C6H11AlCl2O (space group P-1, no. 2); r²SCAN+rVV10; hole mass 16° off [101]: 3.3 m₀; hole mass 26° off [110]: 3.4 m₀
AgIn2Ga2 (space group Ibam, no. 72); DFT-r2SCAN; CIE L*: 92; redness (a*): 0.00; b* coordinate in CIELAB colour space: 1; C*ab: 1
Hf2Mn7 (space group C2, no. 5); DFT-r2SCAN; mean Bader effective charge QB of Hf: 1.24 e; mean Bader effective charge QB of Mn: -0.36 e
RhIr2Ga8 (space group C2/m, no. 12); DFT-r2SCAN; Ir–Ga nearest-neighbor distance: 2.54 Å; Rh–Ga nearest-neighbor distance: 2.54 Å
Sr4Al5 (space group P63/mmc, no. 194); DFT-r2SCAN; volume: 28.7 Å³ per atom
monoclinic lithium metavanadate; r²SCAN shifted to the HSE06 gap; direct absorption onset at α = 1 μm⁻¹: 4.78 eV; computed offset of the absorption onset above the band gap: 0.12 eV; direct absorption onset at α = 10 μm⁻¹: 4.84 eV; coefficient of direct absorption for 589 nm light: 0.00 per μm; ideal solar cell efficiency for a 0.5 μm thick absorber with direct absorption only: 0.0 %
V3CrIr4 (space group Cmmm); DFT-r2SCAN; Fermi-level density of states: 0.71 per eV per atom
Cr2NiIr (space group P4/mmm, no. 123), Ir-193 Mossbauer data; DFT-r2SCAN; isomeric shift of iridium referred to Ir metal: 1.53 mm/s